wurtzite-type GaN with beryllium substituted on 25% and zirconium on 25% of the cation sites, stress-free, one quasi-random Ga24Be12Zr12N48 cell by r2SCAN+rVV10 -> mean BEC of Ga perpendicular to c 2.71 e, average Born effective charge of Ga along the c axis 2.83 e, mean BEC of Be perpendicular to c 1.91 e, average Born effective charge of Be along the c axis 1.82 e, mean BEC of Zr perpendicular to c 4.00 e, average Born effective charge of Zr along the c axis 4.69 e